Relaxed structures from a DFT study of the reaction Si3H8* → SiH3SiH2SiH2* + H* on Si-terminated CoSi2(111) precovered with 3.6 CO per nm²

They can include metastable forms and reference structures, such as a clean host or a free molecule. Learned potentials proposed many of the starting structures, and made any amorphous part.

A slab (C4Co36O4Si72), relaxed in rev-vdW-DF2 with the first 54 atoms held:
116
Lattice="11.3475 0 0 -5.6737 9.8272 0 0 0 30" pbc="T T F"
Si 0 2.184 6
Si 3.783 2.184 6
Si 7.565 2.184 6
Si -1.891 5.46 6
Si 1.891 5.46 6
Si 5.674 5.46 6
Si -3.782 8.735 6
Si 0 8.735 6
Si 3.783 8.735 6
Co 1.891 1.092 6.772
Co 5.674 1.092 6.772
Co 9.456 1.092 6.772
Co 0 4.368 6.772
Co 3.783 4.368 6.772
Co 7.565 4.368 6.772
Co -1.891 7.643 6.772
Co 1.891 7.643 6.772
Co 5.674 7.643 6.772
Si 0 0 7.544
Si 3.783 0 7.544
Si 7.565 0 7.544
Si -1.891 3.276 7.544
Si 1.891 3.276 7.544
Si 5.674 3.276 7.544
Si -3.783 6.552 7.544
Si 0 6.552 7.544
Si 3.783 6.552 7.544
Si 1.891 1.092 9.088
Si 5.674 1.092 9.088
Si 9.456 1.092 9.088
Si 0 4.368 9.088
Si 3.783 4.368 9.088
Si 7.565 4.368 9.088
Si -1.891 7.643 9.088
Si 1.891 7.643 9.088
Si 5.674 7.643 9.088
Co 0 0 9.861
Co 3.783 0 9.861
Co 7.565 0 9.861
Co -1.891 3.276 9.861
Co 1.891 3.276 9.861
Co 5.674 3.276 9.861
Co -3.783 6.552 9.861
Co 0 6.552 9.861
Co 3.783 6.552 9.861
Si 0 2.184 10.633
Si 3.783 2.184 10.633
Si 7.565 2.184 10.633
Si -1.891 5.46 10.633
Si 1.891 5.46 10.633
Si 5.674 5.46 10.633
Si -3.782 8.735 10.633
Si 0 8.735 10.633
Si 3.783 8.735 10.633
Si 0.005 0.018 12.177
Si 1.895 3.274 12.167
Si 5.664 3.3 12.167
Si 9.428 3.292 12.177
Si -3.775 6.551 12.161
Si -0.014 6.581 12.162
Si 3.756 6.551 12.167
Si -1.92 9.821 12.162
Si 1.882 9.815 12.177
Co -0.011 2.213 12.949
Co 3.789 2.179 12.946
Co 7.535 2.18 12.948
Co 1.861 5.457 12.946
Co 5.663 5.488 12.947
Co 3.791 8.731 12.948
Co -1.881 5.48 12.996
Co -3.793 8.719 12.998
Co -0.033 8.755 12.997
Si 1.879 1.103 13.691
Si 5.657 1.104 13.723
Si 9.443 1.099 13.686
Si -0.01 4.377 13.722
Si 3.769 4.376 13.682
Si 7.549 4.375 13.691
Si 5.66 7.649 13.721
Si 1.881 7.651 13.69
Si -1.905 7.652 13.751
Si 3.804 2.203 15.218
Si 7.498 2.171 15.23
Si -0.024 2.251 15.231
Si 1.85 5.434 15.218
Si 5.625 5.509 15.219
Si 3.806 8.723 15.229
Si -1.876 5.467 15.279
Si -3.83 8.721 15.28
Si -0.035 8.786 15.279
Co 1.866 1.113 16.003
Co 9.433 1.106 15.998
Co 3.758 4.382 16.008
Co 7.539 4.377 16.002
Co 1.874 7.658 16.002
Co 5.653 1.104 16.356
Co -0.028 4.384 16.358
Co -1.915 7.659 16.378
Co 5.653 7.662 16.36
Si -0.03 0.126 16.643
Si 3.673 0.079 16.634
Si 9.342 3.227 16.643
Si 7.532 6.457 16.637
Si 0.076 6.611 16.636
Si 1.97 9.793 16.646
Si 1.956 3.244 16.653
Si 5.648 3.391 16.652
Si 3.675 6.513 16.652
C 5.702 1.103 18.101
C -0.056 4.345 18.102
C -1.912 7.662 18.126
C 5.633 7.708 18.104
O 5.72 1.099 19.262
O -0.071 4.335 19.264
O -1.91 7.664 19.288
O 5.632 7.73 19.266
